First-principles data

Calculations on Ba3 Fe1 O9 Ta2 (P-3m1) with DFT-PBEsol yield a c13 of 95.91 GPa, a c33 of 276.8 GPa, a c44 of 70.88 GPa, a maximum site-projected spin moment of 3.558 μ_B, a ν (Hill average) of 0.284 and a polycrystalline longitudinal sound velocity of 5.698 km s⁻¹.